We ran DFT (r2SCAN) on CsKAg2O4 (space group C2, no. 5) (under biaxial strain of -1% in the (001) plane) (remark: without LO-TO splitting) and found that its highest-frequency Γ mode without LO–TO splitting is 595 cm^-1.